Computed values

Q: What does r2SCAN give for monoclinic ordered Si0.5Ge2.5N4 [Pm] (under +5.4% shear between [001] and [010]) (remark: doubtful: two programs disagree under PBEsol)?
A: The orientationally averaged effective hole mass (harmonic average) is 7.530 m_e.

Q: What does HSE03 give for trigonal ZnHg2CdS4 [P3m1]?
A: The electron effective mass m* is 0.11 m_e.